Calculated properties

Crystal  System  Theory  Remark  Result
a Si dangling bond (backed by three N) with added S near the interface of SiO2 on Si3N4  6.8 Å into the amorphous Si3N4 from interface 1  HSE06  one site in one model; the passivant also bonds to other atoms; its rebonding leaves an atom further out short of a bond; this method missed its lab check  Fermi-contact term A_iso for S-33, atom of highest spin density, q = +2 14.4 MHz
V_O–S complex near the a-La2O3/a-SiO2 interface  1.8 Å into the amorphous La2O3 from interface 1  HSE06  one site in one model; the defect moves or rebonds away from this site; its depth differs with its charge; this method missed its lab check  Fermi-contact term A_iso for S-33, atom of highest spin density, q = +3 6.5 MHz